DFT results

[DFT (r2SCAN)] Sr₂RuSnO₆ (#123): net magnetic moment μ = 0.20 Bohr magnetons per atom
[DFT (PBEsol)] TiAlSe₃ (#62): net magnetic moment μ = 0.20 Bohr magnetons per atom
[DFT (r2SCAN)] Ni₂FeTaO₆ (#146): net magnetic moment μ = 0.50 Bohr magnetons per atom
[EV93] Hf₂Cr₂AlC₃ (#194): net magnetic moment μ = 0.45 Bohr magnetons per atom
[WC] Co₅Pd (#164): net magnetic moment μ = 1.45 Bohr magnetons per atom
[hybrid DFT (HSE06)] Cu₆AlGaPtO₈ (#216): net magnetic moment μ = 0.35 Bohr magnetons per atom
[r2SCAN-L] Rb₂MnFeC₆N₆ (#225): net magnetic moment μ = 0.06 Bohr magnetons per atom
[DFT (PBEsol)] LaNi₂TaO₆ (#146): net magnetic moment μ = 0.00 Bohr magnetons per atom